Calculated properties

WC gives Co₅NiTi (space group P4/mmm, no. 123) (on the lattice of TiNiPt5) (remark: doubtful) a net moment of 1.2 μB/atom.
HLE17 gives GaAl₂As₂Bi (space group I4̄m2, no. 119) (on the lattice of GaAl2As2Sb) a calculated band gap of 0.6 eV.
PBEsol gives BaSrCa2Au4Ag4 (space group C2/m) a density of states within about 0.4 eV of the Fermi level of 0.352 states/eV per atom, a highest zone-centre vibration of the computed cell of 185.8 cm⁻¹ and an energy of mixing from BaCaAu2Ag2 and SrCaAu2Ag2 in the P-3m1 structure of 2.298 meV/atom.
HSE06+D3(BJ) gives VCu₂S₄ (space group P4̄2m, no. 111) (+1.6% biaxial strain in the (001) plane) a density of states within about 0.2 eV of the Fermi level of 0.576 states/eV per atom, an energy relative to the unstrained cell of 3.267 meV/atom and a mean in-plane stress, positive in tension of 1.753 GPa.
mBEEF gives double perovskite TaScBa₂O₆ (space group Fm3̄m, no. 225) a volume of 14 Å³/atom.
PBEsol predicts that HfLaBa₂O₆ (space group C2/m, no. 12) has a volume of 16 Å³/atom.
PBEsol gives V2InC (space group P63/mmc) a density of states within about 0.2 eV of the Fermi level of 0.620 states/eV per atom.
PBEsol gives BiInNa₂Cl₆ (space group R3, no. 146) an elastic Debye temperature of 142.3 K.
PBEsol gives CdSr₂H₆ (space group Fm3̄m, no. 225) (remark: doubtful) a mean electronic relative permittivity of 6.188 and a long-wavelength refractive index (mean over directions) of 2.488.
PBEsol gives Al3InSe4 (space group Pm-3m) a volume of 21 Å³/atom.
PBEsol predicts that Pb2ZrTiO6 (space group Cm) (-4.5% biaxial strain in the (010) plane) has an energy relative to the unstrained cell of 43.20 meV/atom and a mean in-plane stress, positive in tension of -12.10 GPa.
HSE06 predicts that MoTiGe₄ (space group C2/m, no. 12) has a calculated band gap of 0.0 eV.
PBEsol gives MoNiAu2 (space group P4mm) an elastic Debye temperature of 275.9 K.
PBEsol gives In₄PtPd₇ (space group P1̄, no. 2) a bulk modulus of 161 GPa.
HSE06 gives GaHf₂ (space group I4/mmm, no. 139) (on the lattice of Ti2Ga) a density of states within about 0.2 eV of the Fermi level of 0.335 states/eV per atom and a mean Fermi velocity of 6.619 10⁵ m/s.
r2SCAN gives B₃N₂P (space group Imm2, no. 44) (+2.4% biaxial strain in the (100) plane) a lowest optical phonon at the zone centre (negative if imaginary) of 386.7 cm⁻¹.